DFT results

scalar-relativistic r2SCAN run on an isolated pair of neutral Kr and Hg atoms, lowest electronic state found, positive if the Hg end is positive finished: μ at 1.4 Å separation = -3.93 D, μ at 1.5 Å separation = -4.09 D, μ at 1.6 Å separation = -4.15 D, μ at 1.8 Å separation = -3.99 D, μ at 2 Å separation = -3.52 D, μ at 2.2 Å separation = -2.90 D
ωB97X-D3(BJ) run on gaseous Mo(OC6H5)(CO)2(NO) finished: net dipole moment = 3.15 D
PBE0-D3(BJ) run on gaseous SiF3(NCO) finished: permanent electric dipole moment = 0.21 D, HOMO energy, E_HOMO = -9.92 eV, computed HOMO/LUMO gap, ΔEH-L = 9.40 eV, zero-point vibrational energy (ZPVE) = 62.6 kJ/mol, molar entropy under standard conditions of pressure, 298 K = 358 J/(mol K), harmonic ν̃ of the most intense IR band = 2439 cm-1
scalar-relativistic r2SCAN run on isolated Cr⁰–Hg⁰ atom pair, lowest state identified, negative values mean the mercury end is negative finished: μ at 1.3 Å separation = -0.32 D, μ at 1.4 Å separation = -0.47 D, μ at 1.5 Å separation = -0.69 D, μ at 1.6 Å separation = 0.19 D, μ at 1.8 Å separation = 0.07 D, μ at 2 Å separation = -0.08 D
PBE0-D3(BJ) run on gaseous GaH2Me finished: permanent electric dipole moment = 0.70 D, HOMO energy, E_HOMO = -8.03 eV, computed HOMO/LUMO gap, ΔEH-L = 6.65 eV, zero-point vibrational energy (ZPVE) = 126.7 kJ/mol, molar entropy under standard conditions of pressure, 298 K = 270 J/(mol K), harmonic ν̃ of the most intense IR band = 1959 cm-1
ωB97M-V without VV10//ωB97X-D3(BJ) run on gaseous TiCl(NH2)3, name: triamidochlorotitanium finished: net dipole moment = 2.89 D
scalar-relativistic r2SCAN run on isolated Kr⁰–Mo⁰ atom pair, lowest state identified, negative values mean the molybdenum end is negative finished: μ at 0.7 Å separation = -2.18 D, μ at 0.8 Å separation = -2.17 D, μ at 0.9 Å separation = -1.31 D, μ at 1 Å separation = -0.39 D, μ at 1.1 Å separation = -1.07 D, μ at 1.2 Å separation = -0.88 D
scalar-relativistic r2SCAN run on isolated C⁰–Rb⁰ atom pair, lowest state identified, negative values mean the rubidium end is negative finished: μ at 0.125 Å separation = 0.15 D, μ at 0.15 Å separation = -0.02 D, μ at 0.2 Å separation = -0.13 D, μ at 0.25 Å separation = -0.08 D, μ at 0.3 Å separation = -0.64 D, μ at 0.35 Å separation = -0.17 D
ωB97M-V without VV10//ωB97X-D3(BJ) run on gaseous Al(OEt)3, name: triethoxoaluminium finished: net dipole moment = 0.37 D
scalar-relativistic r2SCAN run on isolated F⁰–Mo⁰ atom pair, lowest state identified, negative values mean the molybdenum end is negative finished: μ at 0.5 Å separation = -3.53 D, μ at 0.6 Å separation = -2.47 D, μ at 0.7 Å separation = -2.10 D, μ at 0.8 Å separation = -2.90 D, μ at 0.9 Å separation = -3.26 D, μ at 1 Å separation = -3.00 D
ωB97M-V without VV10//ωB97X-D3(BJ) run on gaseous Ca(O2CH)2, name: bis(formato)calcium finished: net dipole moment = 0.01 D
scalar-relativistic r2SCAN run on isolated Co⁰–Cd⁰ atom pair, lowest state identified, negative values mean the cadmium end is negative finished: μ at 0.7 Å separation = 1.65 D, μ at 0.8 Å separation = 2.03 D, μ at 0.9 Å separation = 2.24 D, μ at 1 Å separation = 1.89 D, μ at 1.1 Å separation = -0.01 D, μ at 1.2 Å separation = -0.52 D
ωB97M-V without VV10//ωB97X-D3(BJ) run on gaseous V(OMe), name: methoxovanadium finished: net dipole moment = 1.44 D
rev-vdW-DF2 run on gaseous Ga(C12H22N3)H2 (C12H22N3 has SMILES CN(C)Cc1ccc(CNC(C)(C)C)[n-]1), from the crystal with space group C2/c, 4 formula units per primitive cell, hypothetical packing copied from the Al analogue finished: permanent electric dipole moment (μ) = 1.95 D, average gallium–nitrogen bond length = 2.248 Å
PBE0-D3(BJ) run on gaseous GeCl3(NEtMe) finished: permanent electric dipole moment = 2.92 D, HOMO energy, E_HOMO = -7.19 eV, computed HOMO/LUMO gap, ΔEH-L = 5.68 eV, zero-point vibrational energy (ZPVE) = 302.9 kJ/mol, molar entropy under standard conditions of pressure, 298 K = 457 J/(mol K), harmonic ν̃ of the most intense IR band = 427 cm-1
PBE0-D3(BJ) run on gaseous LuF3 finished: permanent electric dipole moment = 0.55 D, HOMO energy, E_HOMO = -10.67 eV, computed HOMO/LUMO gap, ΔEH-L = 8.07 eV, zero-point vibrational energy (ZPVE) = 12.2 kJ/mol, molar entropy under standard conditions of pressure, 298 K = 322 J/(mol K), harmonic ν̃ of the most intense IR band = 576 cm-1
PBE0-D3(BJ) run on gaseous InH2(iPr) finished: permanent electric dipole moment = 0.84 D, HOMO energy, E_HOMO = -6.78 eV, computed HOMO/LUMO gap, ΔEH-L = 5.17 eV, zero-point vibrational energy (ZPVE) = 272.1 kJ/mol, molar entropy under standard conditions of pressure, 298 K = 357 J/(mol K), harmonic ν̃ of the most intense IR band = 1771 cm-1
scalar-relativistic r2SCAN run on an isolated pair of neutral La and Hg atoms, lowest electronic state found, positive if the Hg end is positive finished: μ at 2.6 Å separation = -1.29 D, μ at 2.8 Å separation = -1.17 D, μ at 3 Å separation = -1.14 D
rev-vdW-DF2 run on gaseous Ir(C13H19)(cod) (C13H19 has SMILES C=C(C)[CH-]C1=CCC2CC1C2(C)C), from the crystal with space group P21, 4 formula units per primitive cell finished: permanent electric dipole moment (μ) = 1.23 D, average iridium–carbon bond length = 2.208 Å
ωB97X-D3(BJ) run on gaseous Co(NHSi(NH2)3)Cp (remark: a ground state's spin is unsure) finished: net dipole moment = 2.56 D
rev-vdW-DF2 run on gaseous Al(iPr-guan)2H, from the crystal with space group P21/c, 4 formula units per primitive cell finished: permanent electric dipole moment (μ) = 2.99 D, average aluminum–nitrogen bond length = 1.997 Å
PBE0-D3(BJ) run on gaseous Cu(acac)(NMe3), acac: acetylacetonato finished: permanent electric dipole moment = 3.40 D, HOMO energy, E_HOMO = -4.92 eV, computed HOMO/LUMO gap, ΔEH-L = 4.48 eV, zero-point vibrational energy (ZPVE) = 618.7 kJ/mol, molar entropy under standard conditions of pressure, 298 K = 518 J/(mol K), harmonic ν̃ of the most intense IR band = 1662 cm-1
scalar-relativistic r2SCAN run on an isolated pair of neutral Ar and Cd atoms, lowest electronic state found, positive if the Cd end is positive (remark: the basis may hold a barely bound electron too tightly) finished: μ at 0.45 Å separation = -3.58 D
PBE0-D3(BJ) run on gaseous ZnMeBr finished: permanent electric dipole moment = 2.35 D, HOMO energy, E_HOMO = -8.16 eV, computed HOMO/LUMO gap, ΔEH-L = 7.35 eV, zero-point vibrational energy (ZPVE) = 95.7 kJ/mol, molar entropy under standard conditions of pressure, 298 K = 301 J/(mol K), harmonic ν̃ of the most intense IR band = 714 cm-1